Simulation summary

- gaseous RuMe2, name: dimethylruthenium: ωB97X-D3(BJ) Ru–C interatomic distance (central atom to ligand) 2.006 Å, C–Ru–C angle 108 °